Crystal & Space group & Case & Theory & Lowest optical phonon at the zone centre (negative if imaginary) [cm⁻¹] \\
\hline
ZrTa2 & Fd-3m & - & MACE-MPA-0 (machine-learned potential) & 52.62 \\
ZrTe2 & P-3m1 & +2% biaxial strain in the (0001) plane & optB88-vdW & 98.69 \\
ZrS2 & - & sheet, in-plane uniaxial ε = +1.2%, ⊥ shortest lattice translation & MACE-MPA-0 (machine-learned potential) & 161.1 \\
delafossite CuInO2 & R-3m & +1.6% biaxial strain in the (11-20) plane & PBEsol+D3 & 112.3 \\
Al7As6Sb & I-4m2 & - & GFN1-xTB (tight binding) & -36.45 \\
GeSi4C7 & P-6 & - & PBE+D3(BJ) & -91.34 \\
H2FeO2 & - & sheet & GGA-PBEsol & 231.9 \\
Al4P2AsSb & Pmm2 & at 8 GPa & DFT-LDA & 57.96 \\